With r2SCAN+rVV10, we obtain for the reaction Si-C + CH3OH → Si-OCH3 + H-C of one molecule with one Si-C bond in silicon oxycarbide (amorphous, 9 at% C, 0 at% H, model formula Si42C10O64) (at one 1.94 Å bond picked for a low transition state, with the attacked Si bonded to 3 O and 1 C, and the leaving C to 4 Si at angles of 106°, 110° and 114° to the bond, before the molecule comes) (remark: the glass is a bond-switching model) a Bader atomic charge Q of the attacked silicon centre of 3.09 e and a Bader charge of the leaving carbon of -2.74 e.